Calculated properties

| Compound | Space group | System | Theory | Remark | ΔE_f [eV] |
|---|---|---|---|---|---|
| Ga6N2P3As | P3m1 | neutral phosphorus-on-nitrogen antisite (PN) (site 1 of 2), 36-atom supercell, elemental reference states | PBEsol+D3(BJ) | doubtful: it includes the strain energy of another functional's geometry | -0.96 |